Computed values

crystal	system	theory	remark	result
transfer of an acetylacetonate ligand from Rh(acac)(CO)$_{2}$* to the Rh(211) surface, leaving Rh(CO)$_{2}$*	acac: acetylacetonate	rev-vdW-DF2	-	r(Rh···O) of the scissile bond in the transition structure 2.88 Å; ν$_{imag}$ of the transition state (magnitude, slab frozen) 64 cm^-1; net QTAIM charge on the adsorbate in the transition state -0.83 e; ZPE(TS) − ZPE(reactant state) -0.02 eV
InGaZnO$_{4}$ in a low-density amorphous state at 5.24 g/cm³	O atom (bonded to 3 Ga; 3.65 Å from the defect) at interstitial H (charge +1; as a hydroxyl; nearest metals Zn at 2.4 Å, In at 2.6 Å, In at 2.9 Å, In at 3.1 Å and Ga at 3.2 Å)	LAK on r2SCAN geometries	such values missed their lab check; a learned potential made the glass	C_Q(¹⁷O) 6.05 MHz